First-principles data

Task: estimate the r²SCAN+U result for Mn4O5 [No. 11].
Answer: net magnetic moment 0.89 μB per atom